Calculated properties

According to DFT-PBEsol, ordered In0.25Al0.75N (No. 6) has a directionally averaged hole effective mass (harmonic mean) of 0.695 mₑ, a Hill shear modulus of 96.16 GPa, an aggregate Young's modulus Y (VRH) of 245.3 GPa, a VRH Poisson's ratio of 0.276 and a Vickers hardness H_V from an empirical formula of 14.52 GPa. At the optB86b-vdW level, N3Ta2V (No. 38) shows a heat of formation of -1.32 eV/atom. At the PBEsol+DMFT level, CuFePd2 (No. 123) (+1.5% uniaxial strain along [001]) shows a maximum PM-phase persistent d-shell moment of 2.871 Bohr magnetons and a largest instantaneous d-shell magnetic moment of 2.998 Bohr magnetons. According to DFT-HSE06, Nb6NiRh (No. 200) has an incompressibility of 209 GPa.